TPSS gives Cu3In2AlO6 (C2/m) a conduction-band effective mass of 0.50 m₀. As measured, unstrained LaAlO3 (amorphous) has a band gap of 5.6 eV. r²SCAN+D3(BJ) predicts that cubic LaAlO3 (Pm-3m) (under uniaxial strain of -1.5% in the [110] direction) has a calculated VBM–CBM gap of 3.9 eV.